Calculated properties

formula, system, theory, Ni-Br separation at the saddle point (bond formed in the reaction) [Å], "Ni-Br interatomic distance at the saddle point, shorter of two bonds the reaction breaks [Å]", "Ni-Br interatomic distance at the saddle point, longer of two bonds the reaction breaks [Å]", lower bound on the imaginary frequency of the transition state [1/cm]
Ni(111) with 1.2 Br/nm² on the terrace, "etch step *NiBr + *Br → NiBr2(g) (the Ni is an adatom, and takes Br from the terrace), 0.83 nm² supercell", r2SCAN+rVV10, 2.90, 2.55, 2.55, 50